{"compound": "Ni4Rh5", "space_group": "I4/mmm", "method": "r2SCAN", "unscreened Drude plasma energy [eV]": 5.10, "minimum principal-axis bare plasma energy ħω_p,min [eV]": 5.01, "energy of the lowest plasmon mode [eV]": 8.52, "Q_LSP (−ε′/ε″) at 633 nm": 0.63, "solar absorptance of an opaque sample [%]": 24, "luminous transmittance T_lum for a 10 nm thin film [%]": 13}